{"compound": "RbThSe2Cl", "space_group": "P21/m", "method": "r2SCAN+rVV10", "electron effective mass along [010] [m₀]": 0.64, "c-axis electron effective mass [m₀]": 0.89}